Simulation summary

Formula & Space group & Functional & Field gradient Vzz (Au) [×10²¹ V/m²] & Field gradient's asymmetry (Au) \\
\hline
tetragonal lanthanum nickel gold silicide (La$_{2}$Ni$_{3}$AuSi$_{4}$) & P$\bar{4}$m2 & r²SCAN & -7.70 & 0.00 \\